{"compound": "BaPd2P2", "space_group": "P4/mmm", "method": "r2SCAN meta-GGA", "phonon-limited resistivity at 300 K along the best direction in r2SCAN [μΩ cm]": 13.90}
{"compound": "Sc2RhIr", "space_group": "Fm-3m", "method": "r2SCAN meta-GGA", "phonon-limited resistivity at 300 K along the best direction in r2SCAN [μΩ cm]": 4.48, "ratio of the highest to the lowest resistivity by direction in r2SCAN": 1, "phonon-limited resistivity at 77 K by Ziman's formula in r2SCAN [μΩ cm]": 0.62, "rise of the phonon-limited resistivity with temperature at 300 K in r2SCAN [% per K]": 0.375, "Drude lifetime of the electrons at 300 K in r2SCAN [fs]": 76.5, "plasma energy in r2SCAN [eV]": 3.78}
{"compound": "NaNbWB6", "space_group": "R3m", "method": "r2SCAN meta-GGA", "phonon-limited resistivity at 300 K along the best direction in r2SCAN [μΩ cm]": 14.04, "ratio of the highest to the lowest resistivity by direction in r2SCAN": 1.22, "phonon-limited resistivity at 77 K by Ziman's formula in r2SCAN [μΩ cm]": 1.27, "rise of the phonon-limited resistivity with temperature at 300 K in r2SCAN [% per K]": 0.488, "Drude lifetime of the electrons at 300 K in r2SCAN [fs]": 33.1, "plasma energy in r2SCAN [eV]": 3.04}
{"compound": "ThCoC2", "space_group": "Amm2", "method": "r2SCAN meta-GGA", "phonon-limited resistivity at 300 K along the best direction in r2SCAN [μΩ cm]": 65.99, "ratio of the highest to the lowest resistivity by direction in r2SCAN": 1.4, "phonon-limited resistivity at 77 K by Ziman's formula in r2SCAN [μΩ cm]": 8.38, "rise of the phonon-limited resistivity with temperature at 300 K in r2SCAN [% per K]": 0.42, "Drude lifetime of the electrons at 300 K in r2SCAN [fs]": 7.0, "plasma energy in r2SCAN [eV]": 3.03}
{"compound": "Sc6OsBi2", "space_group": "P-62m", "method": "r2SCAN meta-GGA", "phonon-limited resistivity at 300 K along the best direction in r2SCAN [μΩ cm]": 233.62}
{"compound": "Y3V2N6", "space_group": "I4/mmm", "method": "r2SCAN meta-GGA", "phonon-limited resistivity at 300 K along the best direction in r2SCAN [μΩ cm]": 40.55, "ratio of the highest to the lowest resistivity by direction in r2SCAN": 11.23, "phonon-limited resistivity at 77 K by Ziman's formula in r2SCAN [μΩ cm]": 5.62, "rise of the phonon-limited resistivity with temperature at 300 K in r2SCAN [% per K]": 0.438, "Drude lifetime of the electrons at 300 K in r2SCAN [fs]": 10.3, "plasma energy in r2SCAN [eV]": 2.85}
{"compound": "YbNi2P2", "space_group": "I4/mmm", "method": "r2SCAN meta-GGA", "phonon-limited resistivity at 300 K along the best direction in r2SCAN [μΩ cm]": 7.61, "ratio of the highest to the lowest resistivity by direction in r2SCAN": 1.85, "phonon-limited resistivity at 77 K by Ziman's formula in r2SCAN [μΩ cm]": 1.42, "rise of the phonon-limited resistivity with temperature at 300 K in r2SCAN [% per K]": 0.382, "Drude lifetime of the electrons at 300 K in r2SCAN [fs]": 25.3, "plasma energy in r2SCAN [eV]": 4.20}
{"compound": "L21 Cu2TiIn", "method": "r2SCAN meta-GGA", "phonon-limited resistivity at 300 K along the best direction in r2SCAN [μΩ cm]": 18.42, "ratio of the highest to the lowest resistivity by direction in r2SCAN": 1, "phonon-limited resistivity at 77 K by Ziman's formula [μΩ cm]": 3.15, "rise of the phonon-limited resistivity with temperature at 300 K in r2SCAN [% per K]": 0.36, "Drude lifetime of the electrons at 300 K in r2SCAN [fs]": 13.3, "plasma energy in r2SCAN [eV]": 4.48}
{"compound": "LuNiSi3", "space_group": "Cmmm", "method": "r2SCAN meta-GGA", "phonon-limited resistivity at 300 K along the best direction in r2SCAN [μΩ cm]": 16.50, "ratio of the highest to the lowest resistivity by direction in r2SCAN": 4.48, "phonon-limited resistivity at 77 K by Ziman's formula in r2SCAN [μΩ cm]": 3.22, "rise of the phonon-limited resistivity with temperature at 300 K in r2SCAN [% per K]": 0.377, "Drude lifetime of the electrons at 300 K in r2SCAN [fs]": 10.3, "plasma energy in r2SCAN [eV]": 4.42}
{"compound": "Ac2Pd5Ag", "space_group": "I4/mmm", "method": "r2SCAN meta-GGA", "phonon-limited resistivity at 300 K along the best direction in r2SCAN [μΩ cm]": 5.24, "ratio of the highest to the lowest resistivity by direction in r2SCAN": 1.07, "phonon-limited resistivity at 77 K by Ziman's formula in r2SCAN [μΩ cm]": 1.13, "rise of the phonon-limited resistivity with temperature at 300 K in r2SCAN [% per K]": 0.343, "Drude lifetime of the electrons at 300 K [fs]": 49.4, "plasma energy in r2SCAN [eV]": 4.30}
{"compound": "PtAlO2", "space_group": "R-3m", "method": "r2SCAN meta-GGA", "phonon-limited resistivity at 300 K along the best direction in r2SCAN [μΩ cm]": 3.18, "ratio of the highest to the lowest resistivity by direction in r2SCAN": 150.50, "phonon-limited resistivity at 77 K by Ziman's formula [μΩ cm]": 0.82, "rise of the phonon-limited resistivity with temperature at 300 K in r2SCAN [% per K]": 0.36, "Drude lifetime of the electrons at 300 K in r2SCAN [fs]": 43.8, "plasma energy in r2SCAN [eV]": 4.85}
{"compound": "LiPd", "space_group": "P-6m2", "method": "r2SCAN meta-GGA", "phonon-limited resistivity at 300 K along the best direction in r2SCAN [μΩ cm]": 2.24, "ratio of the highest to the lowest resistivity by direction in r2SCAN": 4.23, "phonon-limited resistivity at 77 K by Ziman's formula in r2SCAN [μΩ cm]": 0.47, "rise of the phonon-limited resistivity with temperature at 300 K in r2SCAN [% per K]": 0.37, "Drude lifetime of the electrons at 300 K in r2SCAN [fs]": 41.5, "plasma energy in r2SCAN [eV]": 6.26}
{"compound": "YGaAl", "space_group": "P-6m2", "method": "r2SCAN meta-GGA", "phonon-limited resistivity at 300 K along the best direction in r2SCAN [μΩ cm]": 18.23, "ratio of the highest to the lowest resistivity by direction in r2SCAN": 1.83, "phonon-limited resistivity at 77 K by Ziman's formula in r2SCAN [μΩ cm]": 3.62, "rise of the phonon-limited resistivity with temperature at 300 K in r2SCAN [% per K]": 0.36, "Drude lifetime of the electrons at 300 K in r2SCAN [fs]": 10.4, "plasma energy in r2SCAN [eV]": 4.68}
{"compound": "ThPdIn", "space_group": "P-62m", "method": "r2SCAN meta-GGA", "phonon-limited resistivity at 300 K along the best direction in r2SCAN [μΩ cm]": 32.22}
{"compound": "PtGa", "space_group": "P213", "method": "r2SCAN meta-GGA", "phonon-limited resistivity at 300 K along the best direction in r2SCAN [μΩ cm]": 28.27, "ratio of the highest to the lowest resistivity by direction in r2SCAN": 1, "phonon-limited resistivity at 77 K by Ziman's formula [μΩ cm]": 5.50, "rise of the phonon-limited resistivity with temperature at 300 K in r2SCAN [% per K]": 0.349, "Drude lifetime of the electrons at 300 K in r2SCAN [fs]": 15.9, "plasma energy in r2SCAN [eV]": 3.30}
{"compound": "D022 TiAl3", "method": "r2SCAN meta-GGA", "phonon-limited resistivity at 300 K along the best direction in r2SCAN [μΩ cm]": 9.31, "ratio of the highest to the lowest resistivity by direction in r2SCAN": 1.09, "phonon-limited resistivity at 77 K by Ziman's formula in r2SCAN [μΩ cm]": 0.65, "rise of the phonon-limited resistivity with temperature at 300 K in r2SCAN [% per K]": 0.42, "Drude lifetime of the electrons at 300 K in r2SCAN [fs]": 26.2, "plasma energy in r2SCAN [eV]": 4.42}
{"compound": "La3GaBr3", "space_group": "Pm-3m", "method": "r2SCAN meta-GGA", "phonon-limited resistivity at 300 K along the best direction in r2SCAN [μΩ cm]": 35.21}
{"compound": "Ta2TcOs", "space_group": "Fm-3m", "method": "r2SCAN meta-GGA", "phonon-limited resistivity at 300 K along the best direction in r2SCAN [μΩ cm]": 29.48, "ratio of the highest to the lowest resistivity by direction in r2SCAN": 1, "phonon-limited resistivity at 77 K by Ziman's formula in r2SCAN [μΩ cm]": 4.60, "rise of the phonon-limited resistivity with temperature at 300 K in r2SCAN [% per K]": 0.36, "Drude lifetime of the electrons at 300 K [fs]": 6.0, "plasma energy in r2SCAN [eV]": 5.26}
{"compound": "Ti2SbP", "space_group": "P63/mmc", "method": "r2SCAN meta-GGA", "phonon-limited resistivity at 300 K along the best direction in r2SCAN [μΩ cm]": 27.10}
{"compound": "B2 IrAl", "space_group": "Pm-3m", "method": "r2SCAN meta-GGA", "phonon-limited resistivity at 300 K along the best direction in r2SCAN [μΩ cm]": 3.28, "ratio of the highest to the lowest resistivity by direction in r2SCAN": 1, "phonon-limited resistivity at 77 K by Ziman's formula in r2SCAN [μΩ cm]": 0.48, "rise of the phonon-limited resistivity with temperature at 300 K in r2SCAN [% per K]": 0.384, "Drude lifetime of the electrons at 300 K in r2SCAN [fs]": 78.6, "plasma energy in r2SCAN [eV]": 4.36}